Calculated properties

| Crystal | Space group | System | Theory | Calculated E_g (direct) [eV] | observed |
|---|---|---|---|---|---|
| wurtzite LiF | - | -2% biaxial strain in the (0001) plane | GW (G0W0 from PBE) | 12.23 | unstrained LiF (Fm-3m): band gap 14.0 eV (approximate value) |
| trigonal ordered Sc₀.₅Ga₀.₅N | P3m1 | +4.5% biaxial strain in the (11-20) plane | GW (G0W0 from PBE) | 2.676 | - |
| hexagonal AlB₂N₃ | P6₃mc | +0.5% biaxial strain in the (0001) plane | HSE06@PBE | 6.603 | - |
| tetragonal ordered Sn₀.₂Si₀.₈C | I4̄m2 | - | r²SCAN | 1.565 | - |
| ReO3-type AlF₃ | - | - | BLYP | 8.085 | AlF3 (R-3c): band gap 11.0 eV (approximate value) |
| tetragonal TiPbO₃ | P4mm | -1.6% uniaxial strain along [001] | HSE06 | 3.940 | - |
| trigonal CaH₂O₂ | P3̄m1 | - | rev-vdW-DF2 | 4.202 | - |
| rhombohedral ordered YIn₀.₅Ga₀.₅O₃ | R3 | +4.5% shear strain between [1-100] and [0001] | LDA | 2.850 | - |
| Ge3Si5 | Amm2 | -2.4% uniaxial strain along [010], other dimensions held | r²SCAN | 0.593 | - |
| Cd6SeTe5 | P3m1 | - | PBE0@PBE | 1.913 | - |
| cubic ordered AlSb₀.₇₅As₀.₂₅ | P4̄3m | - | GGA-PBE | 0.867 | - |
| Na3SrYSe4 | P-43m | on the lattice of Na3CaYSe4 | HSE06@PBE | 3.545 | - |